DFT results

## ScInAlN3 (P3m1), neutral Sc-on-Al antisite (site 2 of 2), 36-atom cell
DFT (PBEsol) results
average nearest-neighbor outward relaxation at the defect site: 0.137 angstrom
maximum change in position of a host atom: 0.170 angstrom

## Mn2Fe3Pd (C2/m), (010) surface, 7.0 Å film
DFT (r2SCAN) results
magnetization M: 2.74 μ_B/atom

## AlVNb$_2$O$_8$ (Cm)
PET-OMat-S (machine-learned potential) results
polycrystalline shear wave velocity: 3.896 km s⁻¹
elastic Debye temperature θ$_D$: 555.0 K

## Ba$_5$CrN$_5$ (C2/m), As$_{N}$ (site 1 of 3), 1 out of 20
PET-OMat-S (machine-learned potential) results
substitution energy: -0.41 eV

## SrNi$_2$In$_2$ (001) (C2/m), thickness t = 9.6 Å
r²SCAN+rVV10 results
workfunction: 4.11 eV

## SrMn$_2$Sb$_2$ (P$\bar{3}$m1), Sn$_{Sb}$, 1 out of 12
TM results
remark: doubtful: it includes the strain energy of another functional's geometry
substitution energy: 0.89 eV

## Y$_2$ZnIn (110) (P4/mmm), thickness t = 12.7 Å
EV93 results
N(E) within ~0.2 eV of E$_F$: 0.967 states/eV per atom

## Sc$_3$Ru$_2$Ga (P4/mmm)
rev-vdW-DF2 results
N(E) within ~0.4 eV of E$_F$: 0.504 states/eV per atom

## Co$_5$Sb$_4$ (I4/m)
SevenNet-l3i5 (machine-learned potential) results
heat of formation: -0.13 eV/atom

## Mg9CdAu6 (P-31m), far pair
HSE12s results
N(E) within ~0.4 eV of E$_F$: 0.286 states/eV per atom

## Pd$_6$ZnSi (100) (I4/mmm), thickness t = 4.0 Å
DFT (PBEsol) results
remark: doubtful
N(E) within ~0.2 eV of E$_F$: 0.581 states/eV per atom

## IrPTe (001) (P2$_1$/c), thickness t = 12.1 Å
DFT (LDA) results
remark: doubtful: it includes the strain energy of another functional's geometry
surface energy per unit area: 1.22 J m-2

## Ta$_4$W$_5$ (I4/mmm), Nb$_{W}$ (next to 8 W), 1 out of 15
DFT (LDA) results
remark: doubtful: it includes the strain energy of another functional's geometry
substitution energy: 0.10 eV

## Ba$_2$Rh (11$\bar{2}$0) (P$\bar{3}$m1), thickness t = 6.6 Å
BEEF-vdW results
remark: doubtful: it includes the strain energy of another functional's geometry
surface energy per unit area: 0.41 J m-2

## Al$_3$Ga$_2$N$_3$As$_2$ (C2)
MS-PBEl results
volume: 15.0 A^3/atom

## HfW2MoSi8 (Fmmm)
rMS-RPBEl results
N(E) within ~0.4 eV of E$_F$: 0.285 states/eV per atom